At the r²SCAN+rVV10 level, the reaction Se-Se + HF → Se-F + H-Se of one molecule with one Se-Se bond in As₂Se₃ in non-crystalline form (one 2.33 Å bond taken as representative, with the attacked Se bonded to 1 Se and 1 As and the leaving Se bonded to 1 Se and 1 As at an angle of 103° to the bond) (remark: not checked against measurements; a learned potential made the glass) shows an energy of the unreacted molecule adjacent to the bond vs. the isolated molecule and guest-free glass of -0.52 eV.
At the r²SCAN+rVV10 level, the reaction Si-Si + HBr → Si-Br + H-Si of one molecule with one Si-Si bond in hydrogenated a-SiC containing 42 atom % H (Si₄₀C₄₄H₆₀ supercell) (one typical scissile bond of 2.39 Å, first coordination shell of the attacked Si: 1 H, 2 C, 1 Si, of the leaving Si: 2 C, 2 Si at 95°, 115° and 130° from the bond) (remark: not checked against measurements; the glass is a bond-switching model) shows an energy of the unreacted molecule adjacent to the bond vs. the isolated molecule and guest-free glass of 0.54 eV.
According to r²SCAN on r²SCAN+rVV10 geometries, the reaction Al-O + HCl → Al-Cl + H-O of one molecule with one Al-O bond in Al₂SiO₅ in non-crystalline form (one typical site with d(Al–O) = 1.75 Å, CN(attacked Al) = 4 O, CN(leaving O) = 1 Si + 2 Al, angles at O = 116° and 150° to this bond) (remark: not checked against measurements; a learned potential made the glass; the search is unsure in glasses with a metal) has an energy of the unreacted molecule adjacent to the bond vs. the isolated molecule and guest-free glass of 3.94 eV.
According to rev-vdW-DF2 on r²SCAN+rVV10 geometries, the reaction Si-Si + HBr → Si-Br + H-Si of one molecule with one Si-Si bond in Si₄₀O₇₀ model of amorphous SiOₓ with x = 1.75 (representative site, bond length 2.35 Å, first shell of attacked Si: 3 O + 1 Si, first shell of leaving Si: 3 O + 1 Si at 106°, 109°, 117° to the bond) (remark: not checked against measurements; the glass is a bond-switching model) has an energy of the unreacted molecule adjacent to the bond vs. the isolated molecule and guest-free glass of -0.05 eV.
According to rev-vdW-DF2 on r²SCAN+rVV10 geometries, the reaction Al-O + NH3 → Al-NH2 + H-O of one molecule with one Al-O bond in LaAlO₃ in non-crystalline form (at one 1.78 Å bond picked for a low transition state and for a low product, with the attacked Al bonded to 4 O, and the leaving O to 3 Al and 1 La at angles of 91°, 92° and 175° to the bond) (remark: not checked against measurements; a learned potential made the glass; the search is unsure in glasses with a metal) has an energy of the unreacted molecule adjacent to the bond vs. the isolated molecule and guest-free glass of -0.72 eV.
According to PBE0-D3(BJ) on r²SCAN+rVV10 geometries, the reaction Si-O + HCl → Si-Cl + H-O of one molecule with one Si-O bond in Si₄O₅N₂ in non-crystalline form (one bond chosen as representative, 1.62 Å long, coordination 3 O + 1 N at the attacked Si and 2 Si at the leaving O, angle at that O 124°) (remark: not checked against measurements; a learned potential made the glass) has an energy of the unreacted molecule adjacent to the bond vs. the isolated molecule and guest-free glass of -0.11 eV.
At the r²SCAN+rVV10 level, the reaction Zn-O + NH3 → Zn-NH2 + H-O of one molecule with one Zn-O bond in amorphous InGaZnO4 (at one 2.01 Å bond picked as typical, with the attacked Zn bonded to 4 O, and the leaving O to 2 Zn and 2 In at angles of 107°, 118° and 127° to the bond) (remark: not checked against measurements; a learned potential made the glass; other bonds change too; the search is unsure in glasses with a metal) shows an energy of the unreacted molecule adjacent to the bond vs. the isolated molecule and guest-free glass of 2.27 eV.
According to r²SCAN+rVV10, the reaction Si-Si + H2 → Si-H + H-Si of one molecule with one Si-Si bond in amorphous silicon nitride with excess silicon and 13 at.% incorporated H (SiN:H, simulated as Si₅₂N₅₆H₁₆) (at one 2.26 Å bond selected for low transition-state energy, attacked Si coordinated by 3 N and 1 Si, leaving Si by 3 N and 1 Si, its other bonds at 96°, 109° and 122° to the breaking bond) (remark: not checked against measurements; the glass is a bond-switching model) has an energy of the unreacted molecule adjacent to the bond vs. the isolated molecule and guest-free glass of -0.15 eV.